DFT results

compound & space group & method & calculated energy gap [eV] \\
\hline
chalcopyrite TlCuSe$_2$ & - & HSE06 & 0.0 \\
orthorhombic lanthanum lutetium sulfide LaLuS$_3$ & No. 63 & PBE & 0.8 \\
Lu4Y2Os9Al3 & R-3m & r2SCAN & 0.0 \\
monoclinic Mo$_5$Te$_7$Se$_3$ & No. 8 & r²SCAN+rVV10 & 0.9 \\